First-principles data

InGaZnO₄ (amorphous, low density, 5.24 g/cm³), O atom (bonded to 2 In and 1 Ga; 3.68 Å from the defect) at an O vacancy (charge +2; the missing O was bonded to 3 In and 1 Zn; nearest metals In at 2.4 Å, In at 2.6 Å, Zn at 2.8 Å, In at 3.2 Å and Zn at 3.3 Å); HSE06 on r2SCAN geometries (remark: such values missed their lab check; a learned potential made the glass; includes a lasting rearrangement of the glass); ¹⁷O quadrupole coupling constant (C_Q): 5.39 MHz